HSE06 ΔSCF on r2SCAN+rVV10 geometries gives a Hf atom (bonded to 12 C) of intact adsorbed HfCp2Me2 on hydroxylated m-HfO₂(1̄11) with terminal and bridging OH coverages of 2.3 and 2.3 nm⁻² (coverage = 0.76/nm2) (remark: its lab check passed, but had no case like this; less sure for a transition metal in a compound) an EB(Hf 4f7/2) − EB(substrate Hf 4f7/2) of -0.46 eV.